Simulation summary

r2SCAN+rVV10 predicts that the band of the O-H stretch of weakly hydrogen-bonded OH bonded to Hf and Si (one mode per cell) at the reacting site after the step O-HfCl3* + H2Se → O-HfCl2(SeH)* + HCl (earlier: HfCl4 binds at O-H and loses Cl as HCl) on (101) surface of α-cristobalite SiO<sub>2</sub> with 4.9 Q³ silanols/nm² (A<sub>cell</sub> = 1.6 nm²) (remark: not checked against measurements; the product may have lower forms) has an infrared intensity (per cell, field normal to the surface) of 0.3 km/mol. transition-state theory with Eckart tunneling on ωB97M-V//ωB97X-D3(BJ) predicts that the gas-phase protolysis Rh(Me-amd)(CO)2 + CH3SH → Rh(CH3S)(CO)2 + HMe-amd (HMe-amd: N,N'-dimethylacetamidine, Me-amd: N,N'-dimethylacetamidinate) (remark: this method missed its lab check on rates) has a log10 of the reaction probability per collision (100 °C, high-pressure limit) of -8.5, a log10 of the reaction probability per collision (200 °C, high-pressure limit) of -7.9, a log10 of the reaction probability per collision (300 °C, high-pressure limit) of -7.5 and a log10 of the reaction probability per collision (400 °C, high-pressure limit) of -7.2. DFT (PBEsol) predicts that Si diffusion along the Σ5 (210)[001] symmetric tilt grain boundary in fcc Ir (remark: the same calculation in r2SCAN missed its lab check) has a segregation energy from its most stable site in bulk Ir (negative if bound) of -1.28 eV. r2SCAN meta-GGA predicts that Mo on Si's site in 3C-SiC in F-43m (net spin 0 μB at charge +2 and 1 μB at charge +1) (remark: this method missed its lab check) has a transition level above valence band (+2/+1) of 0.39 eV and a transition level below conduction band (+2/+1) of 1.33 eV. PBE0-D3(BJ)//ωB97X-D3(BJ) gives the gas-phase ligand exchange Pt(CH<sub>3</sub>)<sub>2</sub>(cod) + SiH<sub>2</sub>Cl<sub>2</sub> → PtH(CH<sub>3</sub>)(cod) + SiHCl<sub>2</sub>CH<sub>3</sub> (cod: 1,5-cyclooctadiene) (remark: not checked against measurements) a reaction enthalpy at 298 K of -55.9 kJ/mol. harmonic transition-state theory on rev-vdW-DF2 gives the reaction Ru(chd)(CO)3* → Ru(CO)3* + chd* on Ru(10-15) precovered with 5.9 O per nm² (1.69 nm² cell, chd: 1,3-cyclohexadiene) (remark: this method missed its lab check on clean surfaces' barriers; the barrier may be far too high, as the path may not begin at the reactant's lowest pose; the layer rearranges into a higher form than its reference, and a lower one may exist; the search may have missed a lower arrangement of the layer; DFT didn't follow the whole path; may be too fast, as any rise to the separated fragments isn't counted) a log10 of the reaction probability per collision from the gas (300 °C, if the layer doesn't block it) of 0.0. RPBE gives F diffusion along the Σ7 (321)[-111] symmetric tilt grain boundary in bcc W (remark: the same calculation in r2SCAN missed its lab check) an energy of the substitutional F above the most stable state of F there of 0.84 eV and an energy of the interstitial F above the most stable state of F there of 0.00 eV. r2SCAN+rVV10//rev-vdW-DF2 predicts that the step Ru(c-CH<sub>2</sub>CHCHCHCHCH)(C<sub>6</sub>H<sub>6</sub>)(ad) → Ru(C<sub>6</sub>H<sub>6</sub>)(ad) + c-CH<sub>2</sub>CHCHCHCHCH(ad) at the Al/Ru-terminated (110) face of RuAl (remark: the same calculation in rev-vdW-DF2 missed its lab check; an adsorbate's ring lies on the surface, and has nearly left its metal; the slab's lower magnetic state isn't used) has an activation barrier from the adsorbed reactant of 0.60 eV.